Computed values

PBE gives a nanosheet of Bi1 S3 Sc3 Se2 Te1 a mixing enthalpy ΔH<sub>mix</sub> with respect to BiSc<sub>3</sub>Se<sub>2</sub>Te<sub>4</sub> and BiSc<sub>3</sub>Se<sub>2</sub>S<sub>4</sub> in the same 2D structure of -3.877 meV/atom.